Calculated properties

Crystal & Space group & Case & Functional & Remark & Result \\
\hline
Ba₃Mg₃Sb₂AsH₃ & No. 146 & - & LDA+SOC & - & effective mass of electrons 0.32 m_0 \\
TiTaC₂ & No. 164 & - & OFR2 & - & DOS near E_F (about ±0.4 eV) 0.267 states/eV per atom \\
PdSnSe₄ & No. 12 & - & PBEsol0 & - & calculated band-gap energy 0.86 eV \\
TiRhCuSi₂ & No. 119 & - & DFT-PBEsol & - & heat of formation -0.61 eV atom⁻¹ \\
HfNbCu & No. 129 & - & DFT-PBEsol & - & ρ_ph(300 K) in the ab plane 18.44 uOhm cm; phonon contribution to the c-axis resistivity at 300 K 49.49 uOhm cm; λ 0.611; 300 K electron mean free path 4.015 nm \\
CoPtSe4 & P2/m & -1.5% uniaxial strain along [010] & r2SCAN+rVV10 & - & lattice parameter a 5.038 angstrom; unit cell dimension b 3.567 angstrom; lattice parameter c 6.329 angstrom; density ρ 8.320 g cm⁻³; ⟨d_NN⟩ 2.392 angstrom; shortest Co nearest-neighbour distance 2.372 angstrom \\
GaAl₂BSb₄ & No. 6 & - & GW (G0W0@HSE06) & - & calculated band-gap energy 0.99 eV \\
BaIn₂TeSe₃ & No. 5 & - & MACE-MPA-0 (machine-learned potential) & - & average volume per atom 34.8 Å³ per atom \\
ordered Sn₀.₆Si₀.₄ & No. 44 & under uniaxial strain of -1% in the [010] direction & DFT (r2SCAN) & - & longest Si bond length in the first coordination shell 2.618 angstrom; mean transverse normal strain 0.228 % \\
In2Al5As4P3 & R3m & -0.5% biaxial strain in the (0001) plane & DFT (r2SCAN) & - & average volume per atom 23.1 Å³ per atom \\
LiSb₃O₄Cl₂ & No. 38 & +2% biaxial strain parallel to (100) & MACE-MPA-0 (machine-learned potential) & - & lowest optical phonon frequency at Γ (imaginary shown as negative) 36.99 1/cm \\
Cs2K2NaLi3Te4 & Fmm2 & - & hybrid DFT (HSE06) & doubtful: it includes the strain energy of another functional's geometry & alloy formation enthalpy from the P4mm parent compounds CsKNa₂Te₂ and CsKLi₂Te₂ 10.02 meV/atom \\